Calculated properties

With r2SCAN+rVV10, we obtain for rubidium thallium gold bromide (RbTlAu₂Br₆) (P2₁/m) a bulk modulus of 19 GPa.
Calculations on molybdenum chromium boride (Mo₂CrB₂) (P4/mbm) with DFT-r2SCAN yield a maximum atomic magnetic moment μ_max of 0.95 μB, a magnetic polarization J of 0.00 T, a magnitude of the spin polarization at the Fermi level of 0.0 % and an energy of the lowest non-ferromagnetic order relative to the ferromagnetic state of -20 meV per magnetic atom.
With DFT-HSE06, we obtain for cesium calcium scandium iodide (Cs₂CaScI₆) (P6̄m2) a theoretical min. direct gap of 1.47 eV and a theoretical band gap with SOC of 1.25 eV.
With DFT-r2SCAN, we obtain for O₄RuSb (I4₁md) a theoretical min. direct gap of 0.85 eV.